Calculated properties

Compound, Space group, System, Functional, Remark, Highest optical phonon frequency at Γ [cm^-1]
AlIn₂Y, "P4/mmm, No. 123", -, vdW-DF2, without LO-TO splitting, 173
AlMo, "Cmcm, No. 63", -, HSE06, without LO-TO splitting, 408
cadmium tin phosphide chalcopyrite, -, -, MACE-MPA-0 (machine-learned potential), without LO-TO splitting, 314
V₄WSc, "F-43m, No. 216", -, PBEsol, without LO-TO splitting, 337
platinum diselenide, "R-3m, No. 166", pressure: 0.5 GPa, HSE06+D3(BJ), without LO-TO splitting, 246
FeSi-type RuGe, -, "ε = -3% along [001], all other strain components zero", PBEsol, without LO-TO splitting, 314
Ge₂S₂SeTe, "P3m1, No. 156", fixed Sn₂S₂SeTe cell, rVV10, without LO-TO splitting, 267
InSc₂N, "P6₃/mmc, No. 194", -, PBEsol, without LO-TO splitting, 470
LaAg3In2, Cmmm, -, HSE06, without LO-TO splitting, 193
Ag2Cu2TiTe4, I-42m, -, PBEsol, without LO-TO splitting, 274
ordered MgS₀.₆Se₀.₄, "Cm, No. 8", "(001) biaxial strain, ε = +1.2%", r2SCAN, without LO-TO splitting, 359
CdNa₂S₂, "P3m1, No. 156", -, PET-OMAD-S (machine-learned potential), without LO-TO splitting, 305
ZnSnPAs, R3m, -, PET-OMAD-S (machine-learned potential), without LO-TO splitting, 323
hcp ruthenium, "P6₃/mmc, No. 194", uniaxially strained by +1% along [1-100], EAM (force field), without LO-TO splitting, 321
PtTiS₂Se₂, "P3m1, No. 156", uniaxially strained by -1% along [1-100], rVV10, without LO-TO splitting, 314
GeSi₂, "P-3m1, No. 164", pressure: 1 GPa, r2SCAN, without LO-TO splitting, 502
In₆Cu₂YLa, "Amm2, No. 38", -, PBEsol, without LO-TO splitting, 242
L12 ZrRh3, Pm-3m, -, PET-MAD-S 1.6 (machine-learned potential), without LO-TO splitting, 210
L12 titanium trialuminide, "Pm-3m, No. 221", uniaxially strained by +0.5% along [110], PBEsol, without LO-TO splitting, 352
Sn₂As₂Te₅, "P-3m1, No. 164", "(0001) biaxial strain, ε = -1%", rVV10, without LO-TO splitting, 168
InIrS, "Pmn2₁, No. 31", -, PBEsol, without LO-TO splitting, 414
Cu₂LiGe, "Fm-3m, No. 225", -, PET-OMAD-S (machine-learned potential), without LO-TO splitting, 405
Tl2H2I3Br, Fmm2, +1% biaxial strain in the (001) plane, HSE06, without LO-TO splitting, 1553
Al₂Ag₂La, "I4/mmm, No. 139", "ε = +3% along [110], all other strain components zero", HSE06, without LO-TO splitting, 325
Cd₂Cu₂Ba₂S₅, "C2/m, No. 12", uniaxially strained by -2% along [001], PBEsol, without LO-TO splitting, 303
Ag₂K₂SeTe, "P-6m2, No. 187", -, MACE-MPA-0 (machine-learned potential), without LO-TO splitting, 159
Al₂FeMn, "P4/mmm, No. 123", -, r2SCAN, doubtful: it relaxed to a cell whose proportions differ from the given one's by over 8%; without LO-TO splitting, 345
VTiGe, "I4/mmm, No. 139", "ε = +1% along [100], all other strain components zero", MACE-MPA-0 (machine-learned potential), without LO-TO splitting, 267
LiLu2NbO6, R3, -, PBEsol, without LO-TO splitting, 711
silver tantalate, "R-3, No. 148", -, r2SCAN, without LO-TO splitting, 775
Ga₂Cr₂YC, "P4/mmm, No. 123", -, PET-OMat-S (machine-learned potential), without LO-TO splitting, 606
RbNS₃, "R3m, No. 160", -, PET-MAD-S 1.6 (machine-learned potential), without LO-TO splitting, 836